DFT results

Compound	Symmetry	System	Functional	Average surface energy [J m⁻²]	Isotropic part of the mean tensile surface stress [N/m]
Cr2AlC MAX phase	P63/mmc	(10-11) surface plane, top layer Cr, then C and, on the other side, top layer Al, then Cr and C	r2SCAN	2.11	1.3
YRu2Si2	I4/mmm	(001) surface, ending in Si over 2 Ru and, on the other side, ending in Y over Si	r2SCAN	1.69	0.0
KTi5Se8	C2/m	(40-1) surface, ending in Se over Ti and, on the other side, ending in Se over Se and Ti	r2SCAN	0.41	0.6
Zr3Cr2Ga6	Pmmn	(010) surface plane, top layer ZrGa4, then Ga and, on the other side, top layer Ga, then Zr	r2SCAN	1.61	2.1
Ce3Ga4Cl	I4/mcm	(110) surface plane, top layer Ce, then 2 Ga and, on the other side, top layer Ce2Cl2, then Ce	r2SCAN	1.04	0.2
LaRh2Si2N	I4/mmm	(001) surface, ending in Si over 2 Rh and, on the other side, ending in LaN over Si	r2SCAN	1.28	0.7
SrPdGe2Si	I4mm	(101) surface plane, top layer a half layer of Sr, then Ge and, on the other side, top layer a half layer of Sr, then Ge and Si	r2SCAN	0.92	1.1
Nb3Rh	Pm-3n	(100) surface, ending in half a plane of Nb over Nb2Rh	r2SCAN	2.68	2.9